First-principles data

[LDA] Pd2Si (palladium silicide) [Fm-3m], biaxially strained by +0.5% in the (001) plane: DOS near EF (about ±0.2 eV) = 0.532 states/eV per atom, ⟨vF⟩ = 5.932 10⁵ m/s
[LDA] α′-Ag3In, uniaxial strain ε = +3% along [001]: DOS near EF (about ±0.2 eV) = 0.280 states/eV per atom, ⟨vF⟩ = 12.17 10⁵ m/s
[GGA-PBE] FeCo2 intermetallic [P-3m1]: DOS near EF (about ±0.2 eV) = 0.978 states/eV per atom, ⟨vF⟩ = 3.141 10⁵ m/s, spin polarisation near the Fermi level = -58.16 %, maximum atom-resolved spin moment = 2.400 μB
[GGA-PBE] Hf2NSe [Pmm2]: DOS near EF (about ±0.2 eV) = 0.481 states/eV per atom, ⟨vF⟩ = 3.622 10⁵ m/s